Computed values

monoclinic HfO2 (P21/c), Nb on Hf's site next to Si on Hf's site, charge -1, spin 1, about C1 symmetry, nucleus: O with 3 Hf at 2.11 to 2.24 Å and 1 Nb at 2.22 Å, 2.22 Å from the atom with the most spin by r²SCAN on HSE06 geometries (remark: in a test radical the isotropic part was over 25% off the all-electron value) => Fermi contact hyperfine coupling a<sub>iso</sub> of ¹⁷O -2.60 MHz, ¹⁷O anisotropic hfi parameter (A∥ − a)/2 1.64 MHz
θ-Al2O3 (C2/m), Ga on Al's site next to interstitial H, charge 0, spin 1/2, on the Al site with 4 O at a mean 1.77 Å, about C1 symmetry, nucleus: O with 3 Al at 1.77 to 1.88 Å, 2.22 Å from the atom with the most spin by r²SCAN on HSE06 geometries (remark: this charge is never the stable one; in a test radical the isotropic part was over 25% off the all-electron value) => Fermi contact hyperfine coupling a<sub>iso</sub> of ¹⁷O -40.7 MHz, ¹⁷O anisotropic hfi parameter (A∥ − a)/2 -7.03 MHz
baddeleyite (zirconium dioxide), yttrium–yttrium defect pair (Y<sub>Zr</sub>–Y<sub>Zr</sub>), charge -1, spin 1/2, about C1 symmetry, nucleus: O with 1 Zr at 2.12 Å and 2 Y at 2.27 to 2.34 Å, with the most spin by HSE06 (remark: this charge is never the stable one) => Fermi contact hyperfine coupling a<sub>iso</sub> of ¹⁷O -40.3 MHz, ¹⁷O anisotropic hfi parameter (A∥ − a)/2 -124 MHz, electric quadrupole interaction constant eQV_zz/h of O-17 -15.5 MHz, quadrupolar asymmetry parameter η<sub>Q</sub> 0.17, Voronoi spin population of the atom 0.849 electrons, s-projected spin magnetization within the atom's PAW sphere 0.011 electrons